1. PbCs₂F₆ (space group P3̄m1): r2SCAN formation energy per atom -2.7 eV atom⁻¹
2. CeNiAl2 (space group Cmcm): PET-OMat, Reuss's bound at 300 K (on a structure that the potential relaxed and DFT didn't) MLIP-predicted bulk modulus (Reuss average) at 300 K 65 GPa